In3Pb (space group Cmmm) by GGA-PBEsol → frequency of the lowest Γ-point optical mode (negative values denote imaginary frequencies) 27.81 1/cm
ordered CsGeCl1.5Br1.5 (space group P-4m2, no. 115) by PET-OMat-S (machine-learned potential) → frequency of the lowest Γ-point optical mode (negative values denote imaginary frequencies) -166.3 1/cm
ordered Hg0.5Cd0.5S0.5Se0.5 (space group Pmm2, no. 25), lattice fixed to that of HgZnSSe by GGA-PBEsol → frequency of the lowest Γ-point optical mode (negative values denote imaginary frequencies) -33.41 1/cm
stannous sulfide (space group P63mc, no. 186) by rev-vdW-DF2 → frequency of the lowest Γ-point optical mode (negative values denote imaginary frequencies) 43.61 1/cm
InGa2As3 (space group P3m1) by PET-MAD-S 1.6+D3(BJ) (machine-learned potential) → frequency of the lowest Γ-point optical mode (negative values denote imaginary frequencies) 45.43 1/cm
AlTi3N (space group Pm-3m, no. 221), at p = 1.5 GPa by LDA → frequency of the lowest Γ-point optical mode (negative values denote imaginary frequencies) 121.8 1/cm
ordered W0.75Mo0.25Si2 (space group P2/m, no. 10) by PET-OMat-S (machine-learned potential) → frequency of the lowest Γ-point optical mode (negative values denote imaginary frequencies) 137.9 1/cm
Al2O3 (space group R3m) by rigid-ion Morse (force field) → frequency of the lowest Γ-point optical mode (negative values denote imaginary frequencies) 200.3 1/cm
Al2GaPAs2 (space group P3m1, no. 156) by GGA-PBEsol → frequency of the lowest Γ-point optical mode (negative values denote imaginary frequencies) 60.15 1/cm, average electronic part of the relative permittivity 10.29
zinc-blende CdTe (space group F-43m), -1.5% biaxial strain in the (001) plane by LDA → frequency of the lowest Γ-point optical mode (negative values denote imaginary frequencies) 152.7 1/cm
AlTlPAs (space group P3m1, no. 156), lattice fixed to that of InAlPAs by PET-OMAD-S (machine-learned potential) → frequency of the lowest Γ-point optical mode (negative values denote imaginary frequencies) 40.69 1/cm
Al2TaTi (space group Pmmm, no. 47) by GGA-PBEsol → frequency of the lowest Γ-point optical mode (negative values denote imaginary frequencies) 89.45 1/cm